Calculated properties

compound & space group & theory & result \\
\hline
BaCdS2 & Pnma & HSEsol & computed band gap 2.80 eV \\
Na2Mg3Sn2 & Ibam & DFT-r2SCAN & energy of formation -0.28 eV/atom \\
CaScMoO4 & Pnma & r2SCAN+U & largest atomic moment 1.69 μB; lead of parallel spins over the best other order -100 meV per magnetic atom \\
MnV4O5 & Cm & r2SCAN+U & computed band gap 0.00 eV \\